First-principles data

According to DD-r2SCANH, cinnabar-type mercuric oxide has a calculated largest spacing between adjacent energy levels near the Fermi level of 3.144 eV and a calculated HOMO-LUMO energy gap ΔEHL of 3.144 eV. When HgO (Pnma) is measured, the band gap is 2.19 eV (photoconductivity).
At the r2SCAN+D3(BJ)-ATM level, the (111) face of Pd2P (Fm-3m) (19.6 Å thin film) shows a calculated band gap Eg of 0.00 eV.
According to HSE06, the (001) face of Hf4NO (P21/c) (14.0 Å thin film) has an electron work function of 3.79 eV.
At the vdW-DF2 level, the (100) face of LaCu2P2 (P4/nmm) (8.4 Å thin film) shows a calculated band gap Eg of 0.00 eV.
According to r2SCAN+rVV10, the Br_O defect in ringwoodite (magnesium orthosilicate) (substitution level 1/32) has a total magnetic moment per cell of 1 μ_B and a largest single-site spin moment (m_max) of 0.122 μ_B.
At the PBEsol level, a (110)-oriented film of Sc2NiGa (thickness: approx. 9 Å, indexing: ordered cell, substitution: Cu for outermost Ni) shows an electron work function of 3.81 eV.
At the r2SCAN+rVV10 level, the (001) face of RuAl12 (Im-3) (11.2 Å thin film) shows an electron work function of 4.10 eV.
At the HSE06 level, the V_Ge^0 defect in Na2CdGeO4 (I-4) (40 atoms/cell) shows a calculated largest spacing between adjacent energy levels near the Fermi level of 2.664 eV, a calculated HOMO-LUMO energy gap ΔEHL of 2.664 eV, a total magnetic moment per cell of 4 μ_B and a largest single-site spin moment (m_max) of 0.969 μ_B.
At the PBEsol level, a sheet of InGaTe2 (remark: doubtful) shows an E_vac − E_CBM of 4.02 eV.
At the PBEsol level, strontium peroxide (Pnma) shows a lattice parameter a of 8.201 Å, a lattice parameter b of 4.873 Å, a unit cell dimension c of 5.145 Å, a density ρ of 3.864 g/cm^3, an average nearest-neighbor distance of 1.824 Å and an average distance between Sr and its 8 nearest neighbours of 2.532 Å. Experimentally, SrO2 (I4/mmm) has a density of 4.78 g/cm³.
According to OFR2, ordered Ta0.25Nb0.75Mo (Pmmm) has a N(E) within ~0.4 eV of EF of 0.731 states/eV per atom.
According to optB86b-vdW, the (100) face of Sc3SnO (P4/mbm) (12.3 Å thin film) (remark: doubtful: it includes the strain energy of another functional's geometry) has a surface formation energy of 1.47 J/m^2.
According to r2SCAN, a two-dimensional (2D) nanosheet of MnC2O6 (R-3) (thickness 1 layer) (remark: doubtful) has an average electron effective mass of 6.04 m_e.
At the SOGGA level, the Sb_Si defect in YCuSi (Pmmm) (substitution level 1/8) shows a N(E) within ~0.4 eV of EF of 0.505 states/eV per atom.
According to r2SCAN, the (001) surface of Mo6Ag (Fmmm) (15.8 Å film) has an average nearest-neighbor distance of 2.680 Å, a distance between the top and bottom atomic planes of the slab of 13.47 Å and a minimum interatomic distance of 2.656 Å.
According to r2SCAN, CrFe3Co4 (Fmm2) (remark: doubtful: it includes the strain energy of another functional's geometry) has an excess enthalpy over a mechanical mixture of Pmma CrCo and Pmma FeCo of -21.53 meV atom⁻¹.
At the HSEsol level, Nb6Si3S3Te2Se (P31m) shows a N(E) within ~0.4 eV of EF of 0.279 states/eV per atom.
According to PBEsol, the (10-10) surface of La2Cu6P3 (P-62m) (12.4 Å film) (remark: doubtful) has a N(E) within ~0.2 eV of EF of 0.366 states/eV per atom.
At the PBEsol level, Y2TaNb3Ge4 (C222) (remark: doubtful: it relaxed to a cell whose proportions differ from the given one's by over 8%) shows a N(E) within ~0.4 eV of EF of 0.330 states/eV per atom and an excess enthalpy over a mechanical mixture of I4/mmm YTa2Ge2 and I4/mmm YNb2Ge2 of -0.047 meV atom⁻¹.
According to r2SCAN, the (110) surface of SrCaSn (F-43m) (10.9 Å film) has an E_vac − E_CBM of 2.60 eV.
According to SG4, the (010) face of Al5PAsSb3 (Imm2) (8.4 Å thin film) has a calculated minimum direct energy gap of 0.767 eV.
At the HSE06 level, the V_W^0 defect in WCrB (Immm) (30 atoms/cell) shows a N(E) within ~0.4 eV of EF of 0.364 states/eV per atom.
According to PBEsol, Hf4VGa3 (I4/mcm) has a frequency of the lowest Γ-point optical mode (negative values denote imaginary frequencies) of 43.76 cm^-1.
At the r2SCAN level, the (001) face of ZrPdIn2 (Cmcm) (6.9 Å thin film) shows a N(E) within ~0.2 eV of EF of 0.778 states/eV per atom.
At the HSE06 level, the (001) face of BaLa2SnO6 (P21/c) (4.4 Å thin film) shows an E_vac − E_CBM of 1.15 eV.
According to PBEsol+DMFT, the (110) surface of TiMnRuSn (F-43m) (6.5 Å film) has a maximum dynamically screened moment of a d shell in the paramagnetic state of 3.339 μ_B and a max. d-shell μ_inst of 3.513 μ_B.
According to HSE06, the P_As defect (site 6 of 6) in In5GaAs6 (P3m1) (substitution level 1/18) has a calculated largest spacing between adjacent energy levels near the Fermi level of 0.376 eV and a calculated HOMO-LUMO energy gap ΔEHL of 0.376 eV.
At the PET-OMat-S+D3(BJ) (machine-learned potential) level, Zn4Si4Bi6SbP (P1) shows a Hill shear modulus of 22.94 GPa, a VRH-averaged elastic modulus E of 59.47 GPa, a maximum phonon frequency at Γ (simulation cell) of 398.7 cm^-1, an excess enthalpy over a mechanical mixture of C2 Zn2Si2Bi3Sb and C2 Zn2Si2Bi3P of 7.599 meV atom⁻¹, a Poisson's ratio (Voigt–Reuss–Hill average) of 0.296 and an isotropic aggregate VP of 3.485 km/s.
At the r2SCAN level, Ir2YO6 (P-31m) shows an average volume per atom of 12.5 Å³/atom.
At the HSE06 level, the (100) surface of In4GaAsSb4 (I-4m2) (6.7 Å film) shows a calculated band gap Eg of 0.62 eV.
At the r2SCAN level, Zn2Ga (I4/mmm) shows a N(E) within ~0.4 eV of EF of 0.233 states/eV per atom.
According to SevenNet-0 (machine-learned potential), Sc3SeS2 (Immm) has a formation enthalpy of -1.80 eV/atom.